r2SCAN+rVV10 shifted to the HSE06 gap predicts that InGa2Sb3 (Cc) has a refractive index at long wavelengths of 3.75, an electronic permittivity of 14.0, a refractive index at 589 nm of 5.06, a birefringence at long wavelengths of 0.007, a birefringence at 589 nm of 0.149 and an onset of direct absorption at 1 per μm of 0.74 eV. r²SCAN gives hexagonal Bi3Zr5N (P63/mcm) an electrons per atom (filled shells, Zr 4d) of 3.1, a band centre from the Fermi level (filled shells, Zr 4d) of -2.31 eV, an electrons per atom (filled shells, Bi 6s) of 1.6, a band centre from the Fermi level (filled shells, Bi 6s) of -12.09 eV, an electrons per atom (filled shells, Bi 6p) of 3.5 and a band centre from the Fermi level (filled shells, Bi 6p) of -3.85 eV. r²SCAN predicts that hexagonal In3Au2PdY3 (P-62m) has a field gradient Vzz (In) of -3.21 ×10²¹ V/m², a field gradient's asymmetry (In) of 0.25, a quadrupole coupling size (In) of 59.8 MHz and a highest NQR line (In) of 9.92 MHz. r²SCAN gives rhombohedral Zn9LaCa2 (R-3m) a states at the Fermi level per eV per atom of its element (Ca 3d) of 0.63, a states at the Fermi level per eV per atom of its element (La 5d) of 0.93, a states at the Fermi level per eV per atom of its element (La 4f) of 0.13 and a states at the Fermi level per eV per atom of its element (Zn 3d) of 0.008. r2SCAN shifted to the HSE06 gap predicts that tetragonal Li2RbF3 (I4/mmm) has a refractive index at long wavelengths of 1.43, an electronic permittivity of 2.06, a refractive index at 589 nm of 1.44, a birefringence at long wavelengths of 0.006, a birefringence at 589 nm of 0.007 and a Abbe number of 110. r²SCAN gives MnRh (Cmmm) a calculated band gap of 0.00 eV. r²SCAN predicts that tetragonal Sn4Pt3IrSr2 (P-4m2) has a nearest neighbours (Pt–Sn) of 2.66 Å, a nearest neighbours (Ir–Sn) of 2.67 Å and a nearest neighbours (Sr–Sn) of 3.47 Å. r2SCAN with spin–orbit coupling predicts that monoclinic K2Ge3Cl8 (C2/m) has a valence spin splitting of 0.00 meV, a valence spin splitting coefficient α of 0.00 eV Å, a conduction spin splitting of 0.00 meV and a conduction spin splitting coefficient α of 0.00 eV Å. r2SCAN+U predicts that hexagonal VMnRbO4 (P63) has a gap slope with pressure of -71.3 meV/GPa, a calculated gap slope with log volume of 2.32 eV, a calculated least direct gap slope with log volume of 2.32 eV, a log moment slope with log volume of 0.01 and a hydrostatic bulk modulus of 32.6 GPa. r2SCAN+rVV10 predicts that orthorhombic C7H10N2O (Pca21) has a volume of 8.2 Å³/atom. r²SCAN gives orthorhombic Cu2OSe (Cmcm) a calculated band gap of 0.00 eV. r²SCAN gives Zr6InGa (Pm-3) a unscreened plasma energy of free electrons of 3.58 eV, a lowest plasmon of 15.82 eV, a plasmonic quality −ε1/ε2 at 633 nm of 0.30, a sunlight absorbed by an opaque piece of 34 %, a daylight through a 10 nm film of 22 % and a mean interband ε2 from 800 to 2500 nm of 60.